formula & case & functional & remark & log₁₀ k at 100 °C (barrier crossing, k in s⁻¹) & log₁₀ k at 200 °C (barrier crossing, k in s⁻¹) & log₁₀ k at 300 °C (barrier crossing, k in s⁻¹) & log₁₀ k at 400 °C (barrier crossing, k in s⁻¹) \\
\hline
amorphous SiO2 with 4.1 OH per nm² & reaction O-H* + O-SnMe3* → (O)2SnMe2* + CH4 (later ligand exchange; following O-H* + SnMe4 → O-SnMe3* + CH4; the grafted Sn is bonded to one O of the surface), 1.45 nm² cell & transition-state theory on r²SCAN+rVV10 & this method missed its lab check on barriers; may be largely strain; one patch of a glass that a learned potential made & -5.5 & -2.0 & 0.3 & 1.9 \\